Within r2SCAN, the neutral Ga vacancy in GaRuU (space group P31m, #157) (supercell size: 27 atoms, reference: pure elements) (remark: doubtful: it includes the strain energy of another functional's geometry) is found to have a defect formation energy of 2.54 eV.
Within r2SCAN+SOC, the (001) Zn2Pt2Ti surface (space group C2/m, #12) (thickness t = 13.3 Å) is found to have an electronic density of states near the Fermi level (within about 0.2 eV) of 0.382 states/eV per atom.
Within LDA, an isolated sheet of Sn2NbS6 (space group R-3, #148) (2 layers thick) (remark: doubtful: the cells may differ in a second way, such as a distortion that only some of them made, so their differences needn't come from the stated change) is found to have an electron work function of 6.18 eV.
the (11-20) InAgTe2 surface (space group P3m1, #156) (thickness t = 4.6 Å) was studied in PBEsol, where its calculated direct band gap equals 1.661 eV. Measurements on bulk InAgTe2 (I-42d) find a smallest direct gap of 1.12 eV (300 K, absorption).
Within HSE06, the (110) surface of CaPtAl4 (space group Cmcm) (12.1 Å film) (remark: doubtful: the cells may differ in a second way, such as a distortion that only some of them made, so their differences needn't come from the stated change) is found to have an electron work function of 3.62 eV.
ZnSrLiF6 (space group P312, #149) was studied in PET-MAD-S 1.6 (machine-learned potential), where its c44 equals 38.13 GPa, its Hill-averaged Poisson ratio equals 0.303, its vL (polycrystal) equals 4.922 km/s, its transverse acoustic velocity vT in polycrystalline form equals 2.618 km/s and its Debye temperature from elastic wave velocities equals 366.9 K.
MnCu4Te4 (space group I-42m, #121) was studied in sX-LDA, where its maximum spin magnetic moment on a single atom equals 4.594 μ_B.
Within r2SCAN+SOC, the (001) Au2Ni4Si7 surface (space group C2/m, #12) (thickness t = 14.9 Å) (remark: doubtful: it includes the strain energy of another functional's geometry) is found to have a specific surface energy of 1.95 J/m2.
Zr substituting for Hf in HfTiCu3 (space group P4/nmm) (1 in 8) was studied in PET-OMAD-S (machine-learned potential), where its energy of substitution equals 0.02 eV.
Within HSE06, a substitutional Si impurity at the As site (site 2 of 2) in In4PAs2Sb (space group I-4, #82) (1 in every 8 substituted) is found to have a calculated largest gap near EF of 0.468 eV and a calculated HOMO-LUMO energy gap ΔEHL of 0.000 eV.
Zn2Hf3 (space group P4/mmm, #123) was studied in optPBE-vdW, where its electronic density of states near the Fermi level (within about 0.2 eV) equals 0.611 states/eV per atom.
the (11-20) Sc2TeSe surface (space group P-6m2, #187) (thickness t = 3.9 Å) was studied in HISS, where its calculated energy band gap equals 0.00 eV.
Neutral C in an interstitial position in AlPt2CaSi (space group P4/nmm, #129) (supercell size: 30 atoms, reference: pure elements) was studied in PET-OMat-S (machine-learned potential), where its defect formation energy equals 2.04 eV.
Within PBE0-1/3, Li2KAs (space group Pmmn, #59) is found to have a calculated energy band gap of 2.48 eV.
Cu4IrTa (space group F-43m, #216) was studied in r2SCAN, where its electronic density of states near the Fermi level (within about 0.4 eV) equals 0.319 states/eV per atom.
the (11-20) NiPtO2 surface (space group R-3m, #166) (thickness t = 5.7 Å) was studied in PBEsol (remark: not the ground state), where its total magnetic moment per atom equals 0.19 μB/atom.
Pt3Ni5Rh6 (space group Amm2, #38) was studied in PET-OMat-S (machine-learned potential), where its arithmetic mean of the Voigt and Reuss shear moduli equals 99.48 GPa, its polycrystalline Young's modulus (Hill) equals 258.8 GPa, its highest Γ-point phonon frequency of the simulation cell equals 239.2 cm^-1, its alloy formation enthalpy from the I4/mmm parent compounds Rh3Ni4 and Rh3Pt4 equals -31.29 meV/atom, its Hill-averaged Poisson ratio equals 0.301 and its vL (polycrystal) equals 5.125 km/s.
The (001) surface of Ca4Ir (space group I41/amd) (6.1 Å film) was studied in HSE06 (remark: doubtful: it includes the strain energy of another functional's geometry), where its specific surface energy equals 0.49 J/m2.
Within HLE17, the (100) surface of Hf2Co2Au (space group P4/mbm) (6.9 Å film) (remark: doubtful) is found to have an electronic density of states near the Fermi level (within about 0.2 eV) of 0.829 states/eV per atom.
Within optB88-vdW, a sheet of Bi2Te3-type In2Te3 (space group R-3m) (3 layers) is found to have a cleavage energy Ecl of 0.43 J/m2.
Li3Si (space group Immm, #71) was studied in PBEsol, where its a-axis length equals 4.334 angstrom, its lattice parameter b equals 4.337 angstrom, its cell length c equals 6.151 angstrom, its theoretical density equals 1.405 g/cc, its average nearest-neighbour interatomic distance equals 2.657 angstrom and its average distance d_avg from Si to the 8 nearest atoms equals 2.658 angstrom.
A substitutional Pd impurity at the Pt site in Al2PtIrMg4 (space group P-6m2, #187) (1 in every 4 substituted) was studied in HSE06, where its energy of substitution equals 0.88 eV.
Within PBEsol, the neutral As vacancy (site 5 of 5) in Al3Ga3As5Sb (space group Pm, #6) (periodic cell with 24 atoms) is found to have a calculated HOMO-LUMO energy gap ΔEHL of 0.000 eV.
A substitutional Er impurity at the Ca site (6-fold site) in Ir3Ca5O12 (space group P-62m, #189) (1 in every 10 substituted) was studied in r2SCAN (remark: doubtful), where its energy of substitution equals -3.29 eV.